Computed values

When the beryllium–beryllium complex (Be_Ga–Be_i) in wurtzite GaN (charge +1, atom: Be with 3 N at 1.59 to 1.77 Å and 1 Be at 1.90 Å, part of the defect) is calculated with HSE06 ΔSCF on r²SCAN geometries (remark: such values missed their lab check, which had only other elements), the Be 1s XPS chemical shift vs. Be on the Ga site (q = -1) is 1.60 eV.